Crystal & Symmetry & Method & Remark & Result \\
\hline
Ga$_2$AlAs$_3$ & C222 & PET-MAD-S 1.6+D3(BJ) (machine-learned potential) & without LO-TO splitting & maximum zone-center phonon frequency (no LO-TO splitting) 368 cm-1 \\
Rb$_2$MgZnF$_6$ & Fm$\bar{3}$m & DFT-r2SCAN & - & mean atomic volume 14 Å³/atom \\
In6AlP7 & R3m & optB88-vdW & doubtful: it includes the strain energy of another functional's geometry & formation energy from the elements -0.3 eV per atom \\
CsKNa$_2$Te$_2$ & P$\bar{3}$m1 & PBEsol+D3(BJ) & - & calculated minimum direct band gap 2.088 eV \\
SnMoS$_2$Se$_2$ & P$\bar{6}$m2 & rVV10 & - & mean atomic volume 22 Å³/atom \\
PdInO2 & P63/mmc & SevenNet-l3i5 (machine-learned potential) & - & mean atomic volume 15 Å³/atom \\
Nb$_5$Ru$_3$ & P4/mmm & MACE-MPA-0 (machine-learned potential) & - & lowest zone-centre optic mode frequency (negative when imaginary) 54.72 cm-1 \\
CdZn$_4$Se$_2$Te$_3$ & R3m & DFT-HSE06 & - & a-axis length 4.285 Å; c 52.46 Å; crystal density 5.461 g/cm^3; avg. NN distance r$_{NN}$ 2.565 Å \\